First-principles data

Formula, Space group, Functional, Result
ordered CdTe₀.₅S₀.₅, "P4̄m2, No. 115", DFT-HSE06, "complexity factor of the holes in HSE06 0.9; hole mass in HSE06, in the lightest direction 0.31 mₑ; hole mass in HSE06, in the heaviest direction 0.95 mₑ; least vertical distance from the holes' band to the next, near its edge, in HSE06 0.22 eV; assured complexity factor of the holes in HSE06 0.9; assured density-of-states mass of the holes in HSE06 0.39 mₑ"
orthorhombic inverse perovskite OSiSr₃, -, DFT-r2SCAN, magnetic moment 0.00 μB/atom